Calculations on NaPbSb (space group P63mc) with PET-OMAD-S (machine-learned potential) yield a lowest zone-center optical phonon frequency (negative if imaginary) of 39.62 cm^-1.

With PET-OMat-S (machine-learned potential), we obtain for NiCu3InBi (space group P3m1) (remark: doubtful: it relaxed to a cell whose proportions differ from the given one's by over 8%) a lowest zone-center optical phonon frequency (negative if imaginary) of 56.31 cm^-1.

Calculations on triclinic C51H33Cl3O4S4 (space group P1, triclinic) with rVV10 yield a lowest zone-center optical phonon frequency (negative if imaginary) of 32.74 cm^-1.

With r²SCAN+D3(BJ), we obtain for monoclinic C3H6N2S (space group P2_1/c, monoclinic) (at 2 GPa) a lowest zone-center optical phonon frequency (negative if imaginary) of 14.63 cm^-1.